InGaZnO4 (amorphous, low density, 5.53 g/cm³), O atom (neighbours Ga at 1.87 Å (which has 4 O), Zn at 1.89 Å (4 O), In at 2.06 Å (5 O); 3.23 Å from the defect) at an O vacancy (charge 0; the missing O was bonded to 1 Ga and 3 Zn; nearest metals Zn at 1.7 Å, Ga at 1.8 Å, Zn at 2.2 Å, Zn at 3.3 Å and Zn at 3.5 Å) by r2SCAN (remark: not checked against measurements; a learned potential made the glass; with the core hole its sign may differ) → initial-state O 1s core-level binding energy shift relative to the O average in the defect-free film -0.45 eV, O 1s BE shift (initial state only, same atom, defective minus pristine) -0.77 eV